SrAg₂SiS₃Se [P1] | DFT-PBEsol | average electron effective mass: 0.24 m0
In₄AlP₄Sb [Imm2] | DFT-HSE06 | average electron effective mass: 0.09 m0
K₂AgIrCl₆ [P3̄m1] | DFT-r2SCAN | average electron effective mass: 1.21 m0
ZnSiN2 [R3m] | r2SCAN+D3(BJ) | average electron effective mass: 0.26 m0
Pb₃SnS₃Se [R3m] | DFT-r2SCAN (remark: doubtful) | average electron effective mass: 0.14 m0
LiScRhP [F4̄3m] | LDA+SOC | average electron effective mass: 0.44 m0
PbHgZn₂S₄ [R3m] | PBEsol+U | average electron effective mass: 0.70 m0
SrLi2S2 [P-3m1] | r2SCAN+rVV10 | average electron effective mass: 0.65 m0
RbKAuP [P2₁/m] | MS2 | average electron effective mass: 0.28 m0
AgZn2AlTe4 [I-42m] | HISS | average electron effective mass: 0.14 m0
HfSn₃S₄Se₄ [P3m1] | DFT-r2SCAN | average electron effective mass: 0.45 m0
ordered ZnS₀.₂₅Te₀.₇₅ [I4̄2m] | HSEsol+SOC | average electron effective mass: 0.14 m0
RbSiH₂ [C2] | DFT-PBEsol | average electron effective mass: 0.49 m0
Zn₄SSe₂Te [I4̄2m] | DFT-r2SCAN | average electron effective mass: 0.14 m0
In4PAsSb2 [P-4m2] | HISS+SOC | average electron effective mass: 0.04 m0
LaY3O4Br2I2 [I4mm] | rVV10 | average electron effective mass: 1.80 m0
LiCuGa₂Se₄ [I4̄2m] | DFT-PBEsol | average electron effective mass: 0.10 m0
CsLiHgSe2 [I-4m2] | mTASK | average electron effective mass: 0.30 m0
AgGaGeO₄ [I4̄] | DFT-r2SCAN | average electron effective mass: 0.33 m0
LiCuHfBr₆ [R3] | optB88-vdW (remark: doubtful) | average electron effective mass: 1.48 m0
PbSi₅C₆ [P31m] | DFT (LDA) | average electron effective mass: 0.34 m0
AuCd2InS4 [I-42m] | DFT-r2SCAN | average electron effective mass: 0.09 m0
Mg3Zn4S7 [R3m] | r2SCAN+D3(BJ) | average electron effective mass: 0.23 m0
Sr2AuAs [R-3m] | M06-SX | average electron effective mass: 0.23 m0